Computed values

ordered Cd0.25Zn0.75Te [#8], at 12 GPa by DFT (PBE) => unit cell dimension a 14.72 Å, cell length b 4.216 Å, unit cell dimension c 6.794 Å, calculated density 6.928 g cm⁻³, avg. NN distance rNN 2.539 Å, average nearest-neighbor distance at the 4-coordinate Te site 2.606 Å